Calculated properties

| Formula | System | Method | Remark | Si substitution energy referenced to α-cristobalite (taken up) and monoclinic HfO2 (given off) [eV per Si] |
|---|---|---|---|---|
| a free-standing (101) film of 6 cation layers cut from tetragonal (P42/nmc) HfO2 | indexed on a 3.6 × 3.6 × 5.2 Å cell, 1×2 cell, bare, doped with 1 Si for Hf per 89 Å² cell, dopants in the outermost cation layer | one-shot HSE06 on r²SCAN+rVV10 orbitals and geometries | not checked against measurements; the doped film is only metastable | 0.444 |